With GGA-PBE, we obtain for the D019 Ni₃Sn(0001) surface (d_slab = 8.5 Å) a mean nearest-neighbour distance of 2.547 Å, a height difference between the highest and lowest nuclei in the film of 6.759 Å and a minimum distance between any two atoms of 2.515 Å.
With GGA-PBEsol, we obtain for the (11-20) surface of BeGeAs2 in P3m1 (5.7 Å film) a mean nearest-neighbour distance of 2.269 Å, a height difference between the highest and lowest nuclei in the film of 4.244 Å and a minimum distance between any two atoms of 2.199 Å.
With GGA-PBEsol, we obtain for the LiNaSb₂Se₄(010) surface in Cm, #8 (d_slab = 5.7 Å) a mean nearest-neighbour distance of 2.602 Å, a height difference between the highest and lowest nuclei in the film of 3.254 Å and a minimum distance between any two atoms of 2.518 Å.
With GGA-PBEsol, we obtain for the Bi₂Ca(001) surface in Cmcm, #63 (d_slab = 11.3 Å) a mean nearest-neighbour distance of 3.201 Å, a height difference between the highest and lowest nuclei in the film of 9.217 Å and a minimum distance between any two atoms of 3.015 Å.
With GGA-PBEsol, we obtain for the MoSi₆Ta₂(001) surface in C222, #21 (d_slab = 13.1 Å) a mean nearest-neighbour distance of 2.540 Å, a height difference between the highest and lowest nuclei in the film of 10.94 Å and a minimum distance between any two atoms of 2.517 Å.
Calculations on the Ag₂Au(0001) surface in P3̄m1, #164 (d_slab = 7.2 Å) with GGA-PBE yield a mean nearest-neighbour distance of 2.929 Å, a height difference between the highest and lowest nuclei in the film of 4.776 Å and a minimum distance between any two atoms of 2.929 Å.
With GGA-PBEsol, we obtain for the B₂NP(112̄0) surface in P3m1, #156 (d_slab = 7.2 Å) a mean nearest-neighbour distance of 1.623 Å, a height difference between the highest and lowest nuclei in the film of 6.527 Å and a minimum distance between any two atoms of 1.442 Å.
With GGA-PBEsol, we obtain for the CrFeSeTe(112̄0) surface in P3m1, #156 (d_slab = 3.9 Å) a mean nearest-neighbour distance of 2.426 Å, a height difference between the highest and lowest nuclei in the film of 2.851 Å and a minimum distance between any two atoms of 2.359 Å.
Calculations on the CoCu(112̄0) surface in P6̄m2, #187 (d_slab = 7.4 Å) with GGA-PBEsol yield a mean nearest-neighbour distance of 2.363 Å, a height difference between the highest and lowest nuclei in the film of 6.148 Å and a minimum distance between any two atoms of 2.302 Å.
With GGA-PBE, we obtain for the AlMn₂Nb(110) surface in Fm3̄m, #225 (d_slab = 8.5 Å) a mean nearest-neighbour distance of 2.564 Å, a height difference between the highest and lowest nuclei in the film of 6.495 Å and a minimum distance between any two atoms of 2.541 Å.
With GGA-PBEsol, we obtain for the In₂PSb(112̄0) surface in P3m1, #156 (d_slab = 4.4 Å) a mean nearest-neighbour distance of 2.561 Å, a height difference between the highest and lowest nuclei in the film of 3.173 Å and a minimum distance between any two atoms of 2.487 Å.
Calculations on the (110) surface of IrNiSi2 in Pmm2 (6.7 Å film) with GGA-PBEsol yield a mean nearest-neighbour distance of 2.323 Å, a height difference between the highest and lowest nuclei in the film of 4.673 Å and a minimum distance between any two atoms of 2.244 Å.
Calculations on the CaNi₂Si₂(100) surface in I4/mmm, #139 (d_slab = 5.9 Å) with GGA-PBEsol yield a mean nearest-neighbour distance of 2.376 Å, a height difference between the highest and lowest nuclei in the film of 4.112 Å and a minimum distance between any two atoms of 2.189 Å.
With GGA-PBEsol, we obtain for the S₂SeZn₃(112̄0) surface in P3m1, #156 (d_slab = 3.9 Å) a mean nearest-neighbour distance of 2.264 Å, a height difference between the highest and lowest nuclei in the film of 2.537 Å and a minimum distance between any two atoms of 2.239 Å.
Calculations on the (10-10) surface of HgTe in P3221 (5.2 Å film) with GGA-PBEsol yield a mean nearest-neighbour distance of 2.804 Å, a height difference between the highest and lowest nuclei in the film of 4.717 Å and a minimum distance between any two atoms of 2.764 Å.
With GGA-PBE, we obtain for the F₆K₂Ti(101̄0) surface in P3̄m1, #164 (d_slab = 20.2 Å) a mean nearest-neighbour distance of 2.103 Å, a height difference between the highest and lowest nuclei in the film of 18.41 Å and a minimum distance between any two atoms of 1.871 Å.
Calculations on a two-dimensional structure of Se₆Sn₂Zr with r²SCAN yield a mean nearest-neighbour distance of 2.703 Å, a thickness between the outermost atoms of 3.174 Å, a unit cell dimension a of 3.824 Å, a b lattice parameter of 20.02 Å and an average distance between Se and its 3 nearest neighbours of 2.717 Å.
With rev-vdW-DF2, we obtain for a two-dimensional structure of Sc₂SeTe₂ in R3̄m, #166 (2L) a mean nearest-neighbour distance of 2.828 Å, a thickness between the outermost atoms of 16.53 Å and an average layer spacing d_avg of 9.861 Å.
With GGA-PBEsol, we obtain for the (11-20) surface of PdNiIn3 in P3m1 (4.4 Å film) a mean nearest-neighbour distance of 2.673 Å, a height difference between the highest and lowest nuclei in the film of 2.695 Å and a minimum distance between any two atoms of 2.645 Å.
Calculations on the B20 CoGe(001) surface (d_slab = 9.3 Å) with GGA-PBE yield a mean nearest-neighbour distance of 2.364 Å, a height difference between the highest and lowest nuclei in the film of 7.891 Å and a minimum distance between any two atoms of 2.323 Å.
Calculations on the (0001) surface of α-quartz SiO2 in P3221 (5.5 Å film) with GGA-PBE yield a mean nearest-neighbour distance of 1.581 Å, a height difference between the highest and lowest nuclei in the film of 4.667 Å and a minimum distance between any two atoms of 1.524 Å.
With GGA-PBEsol, we obtain for the AgNaO(110) surface in F4̄3m, #216 (d_slab = 5.9 Å) a mean nearest-neighbour distance of 2.141 Å, a height difference between the highest and lowest nuclei in the film of 4.378 Å and a minimum distance between any two atoms of 2.016 Å.
Calculations on the B₄IrMn(110) surface in Pmm2, #25 (d_slab = 4.8 Å) with GGA-PBE (remark: doubtful) yield a mean nearest-neighbour distance of 1.806 Å, a height difference between the highest and lowest nuclei in the film of 3.072 Å and a minimum distance between any two atoms of 1.651 Å.
Calculations on the Hf₂OS₃(001) surface in P2₁, #4 (d_slab = 13.1 Å) with GGA-PBE yield a mean nearest-neighbour distance of 2.248 Å, a height difference between the highest and lowest nuclei in the film of 12.53 Å and a minimum distance between any two atoms of 1.980 Å.
With PBE+D3(BJ), we obtain for a two-dimensional structure of Nb₂S₃Te in Pmn2₁, #31 (3L) a mean nearest-neighbour distance of 2.513 Å, a thickness between the outermost atoms of 16.44 Å and an average layer spacing d_avg of 6.399 Å.
Calculations on a two-dimensional structure of Ge₂SeTe in P2₁/m, #11 (2L) with r2SCAN+rVV10 yield a mean nearest-neighbour distance of 2.629 Å, a thickness between the outermost atoms of 9.118 Å and an average layer spacing d_avg of 6.058 Å.
Calculations on a (010) slab of ReW (approx. thickness: 9 Å, orientation: {110} (parent cubic basis), substitution: Ru for outermost Re) with GGA-PBE yield a mean nearest-neighbour distance of 2.668 Å, a thickness between the outermost atoms of 6.610 Å and a nearest-neighbor distance between a substituted site and the rest of the film of 2.666 Å.
Calculations on the GeLaPt(110) surface in I4₁md, #109 (d_slab = 7.6 Å) with GGA-PBE yield a mean nearest-neighbour distance of 2.677 Å, a height difference between the highest and lowest nuclei in the film of 6.099 Å and a minimum distance between any two atoms of 2.445 Å.
With PBE+D3(BJ), we obtain for a sheet of Mo2S3Te in P21/m (2 layers) a mean nearest-neighbour distance of 2.450 Å, a thickness between the outermost atoms of 9.965 Å and an average layer spacing d_avg of 6.696 Å.
With GGA-PBE, we obtain for the AlIn₂N₅Sc₂(010) surface in Imm2, #44 (d_slab = 6.9 Å) a mean nearest-neighbour distance of 2.199 Å, a height difference between the highest and lowest nuclei in the film of 4.736 Å and a minimum distance between any two atoms of 2.076 Å.
With GGA-PBE, we obtain for the MoSi₄W(100) surface in Cmmm, #65 (d_slab = 9.1 Å) a mean nearest-neighbour distance of 2.543 Å, a height difference between the highest and lowest nuclei in the film of 6.894 Å and a minimum distance between any two atoms of 2.517 Å.
With GGA-PBEsol, we obtain for the C₂MoSi(112̄0) surface in P6₃mc, #186 (d_slab = 4.6 Å) a mean nearest-neighbour distance of 1.864 Å, a height difference between the highest and lowest nuclei in the film of 3.246 Å and a minimum distance between any two atoms of 1.807 Å.